Simulation summary

Task: estimate the r²SCAN result for an O atom (bonded to 3 Ga; 2.47 Å from the defect) at an O vacancy (charge 0; the missing O was bonded to 1 In, 1 Ga and 1 Zn; nearest metals Ga at 1.5 Å, Zn at 1.7 Å, In at 2.1 Å, Ga at 2.8 Å and Ga at 3.3 Å) in InGaZnO₄ in a low-density amorphous state at 5.53 g/cm³ (remark: not checked against measurements; a learned potential made the glass; with the core hole its sign may differ).
Answer: O 1s BE shift (initial state only) vs. mean O BE of the defect-free film 0.86 eV and initial-state O 1s core-level binding energy shift relative to the same atom in the defect-free structure -0.01 eV